Calculated properties

| Crystal | Symmetry | Functional | Minimum optical phonon frequency ω_min at the Γ point (imaginary modes negative) [cm^-1] |
|---|---|---|---|
| Ba2AlAu | P3m1 | MACE-MPA-0 (machine-learned potential) | 25.13 |